DFT results

Formula & System & Functional & Remark & d_min(Ga_ads-P_surf) [Å] & Largest adsorption-induced change in Ga-C bond length [Å] \\
\hline
GaMe3 adsorbed on InP(100)-(2×2), ending in P dimers with one H each & coverage 0.72 per nm², intact & r²SCAN+rVV10 & at best metastable, as a reacted form is lower in r2SCAN+rVV10 & 2.53 & 0.050 \\